DFT results

Compound & Symmetry & System & Method & Remark & Result \\
\hline
gas-phase dissociative electron attachment e⁻ + borazine → H5B3N3⁻ (SMILES [B]1NBNBN1) + H & - & - & PBE0-D3(BJ)//ωB97X-D3(BJ) & not checked against measurements & 0 K thermochemical limit for the reaction 4.34 eV \\
a-Al$_2$O$_3$ slab with 7.2 surface OH per nm² & - & Mo(CO)6 adsorbed on a full inhibitor layer of benzenethiol (bound by PhSH + OH* → C6H5S* + H2O; 2.7 per nm²), simulation cell cross-section 1.11 nm² & rev-vdW-DF2//r2SCAN+rVV10 & not checked against measurements; one patch of a glass that a learned potential made; the slab has a lower form & adsorption energy for molecular (undissociated) adsorption, negative if favourable -0.75 eV \\
the gas-phase reaction Ta(N(CH3)2)5 → Ta(CH3NCH2)(N(CH3)2)3 + HN(CH3)2 & - & - & PBE0-D3(BJ) & - & modulus of the imaginary harmonic frequency of the transition structure 1446 1/cm; transition-state C–H bond length for the bond being broken 1.418 angstrom; transition-state Ta–N bond length for the bond being broken 2.277 angstrom; N-H separation at the saddle point for the nascent bond 1.358 angstrom \\
ordered Ge$_{0.25}$Si$_{0.75}$ & P$\bar{4}$m2 & Si-site In, ordered alloy, host site 2g (neighbors: 2 × Si, 2 × Ge, ⟨d⟩ = 2.38 Å), μ$_i$ = μ$_i$(pure element) & r2SCAN with HSE06 band edges & not checked against measurements & defect formation enthalpy with the Fermi energy at midgap 1.10 eV; most stable charge state with the Fermi level at midgap -1 e \\
a free-standing (-111) film of 6 cation layers cut from monoclinic (P21/c) HfO2 & - & 2×1 cell, bare, doped with 2 Al for Hf and 1 O vacancy per 87 Å² cell, dopants in the second cation layer & r2SCAN+rVV10 & not checked against measurements & average ECN of Al 5.8; average Al bond length 1.945 angstrom; mean net atomic charge of Al from Bader analysis 2.52 e; shortest interatomic distance d(Al–Al) 3.78 angstrom; minimum Al–oxygen vacancy separation 2.33 angstrom; average change in host bond vectors far from the dopant sites 0.01 angstrom \\
the reaction C2H4* → CH2CH* + H* on Rh(111) precovered with 4.0 CH per nm² & - & 1.01 nm² cell & rev-vdW-DF2 & this method missed its lab check on clean surfaces' barriers; any barrier to entering the layer is left out & apparent activation barrier, referenced to the gas-phase reactant -0.73 eV \\
HI on clean Ru(0001) & - & non-dissociative adsorption, θ = 0.99 nm⁻² & vdW-DF2 & the same calculation in r2SCAN+rVV10 missed its lab check; at best metastable, as a reacted form is lower in r2SCAN+rVV10 & ΔE$_{ads}$ (negative means binding) -0.42 eV \\
amorphous 3:1:2 indium-gallium-zinc oxide & - & In atom (bonded to 5 O; 3.75 Å from the defect) at an O vacancy (charge +2; the missing O was bonded to 1 In and 3 Zn; nearest metals Zn at 2.2 Å, In at 2.3 Å, Zn at 2.5 Å, Zn at 2.5 Å and Zn at 3.4 Å) & LAK on r2SCAN geometries & such values missed their lab check, which had only other elements; a learned potential made the glass & C_Q (e²qQ/h) of ¹¹⁵In 231 MHz \\
V_O containing one H in amorphous In_1Ga_1Zn_2O_x & - & charge state 0, H bonded to Ga (1.51 Å) and Zn (2.15 Å), closest O 2.14 Å away from H & r²SCAN & a learned potential made the glass & net Bader charge of H -0.38 e \\
loss of one H atom from adsorbed MoH(CO)3 to the Mo(110) surface, leaving Mo(CO)3* and H* & - & - & r2SCAN+rVV10//rev-vdW-DF2 & the same calculation in rev-vdW-DF2 missed its lab check & forward barrier E$_a$,fwd, referenced to the adsorbed reactant 0.30 eV \\
gas-phase dissociation IrCp(CO)2 → IrCp(CO) + CO & - & - & PBE0-D3(BJ)//ωB97X-D3(BJ) & not checked against measurements; a ground state's spin is unsure & bond dissociation energy (BDE) at 0 K 3.10 eV \\
a-Al$_2$O$_3$ between platinum (111) contacts & - & Al atom (bonded to 4 O at 1.75 to 1.81 Å; 5.4 Å into the amorphous Al2O3 from the electrode's outer plane) in a stack & LAK ΔSCF on r2SCAN geometries & atoms' shifts narrowly missed their lab check; one small model of the interface; the shift's zero is unsure by a few tenths of an eV; the frozen core made Al's shifts 12% off in test molecules & Al 2p BE shift (reference: mean peak position in amorphous Al$_2$O$_3$, 3–5.5 Å from the metal) 0.46 eV \\
amorphous In-Ga-Zn oxide (In:Ga:Zn = 5:1:3) & - & O atom (bonded to 1 In and 3 Zn; 3.72 Å from the defect) at an O vacancy (charge +2; the missing O was bonded to 2 In, 1 Ga and 1 Zn; nearest metals In at 2.3 Å, In at 2.3 Å, Zn at 2.5 Å, Ga at 2.9 Å and In at 3.3 Å) & r²SCAN & such values missed their lab check; a learned potential made the glass; the structure isn't a minimum in HSE06; includes a lasting rearrangement of the glass & NQCC C_Q for ¹⁷O 3.01 MHz; η$_Q$ 0.45 \\
P21/c monoclinic phase of ZrO$_2$ with Ga dopants at 6.25% of cation sites and charge-neutralizing O vacancies at 1.56% of sites & - & on a (001) polar-phase template at -1% epitaxial strain, in its own energetically favored orientation, one Zr$_{30}$Ga$_2$O$_{63}$ quasirandom configuration & r²SCAN & not checked against measurements & theoretical band gap E$_g$ (counting any defect levels) 4.15 eV \\
conversion of HF + Ti(OH)$_3$(OSi(OH)$_3$) to SiF(OH)$_3$ + Ti(OH)$_4$ in water & - & 1 M undissociated species in pure water, implicit solvent only & ωB97M-V/SMD//B3LYP-D4 & checked against only a few measurements; the continuum hydrates HF too weakly & ΔG of reaction (25 °C) -31.1 kJ/mol; reaction electronic energy -9.4 kJ/mol \\
pristine Cu$_2$O(111) & - & surface Cu atom (bonded to O; 2.8 Å below the adsorbate-free surface's top heavy atom) beside the adsorbed product of the step HfCl4 → HfCl3* + Cl*, surface coverage 0.81 nm⁻² & r2SCAN on r2SCAN+rVV10 geometries & another termination may be more stable; the surface is metastable, as it has a lower form; the product may have lower forms & ground-state Bader charge of Cu 0.25 e \\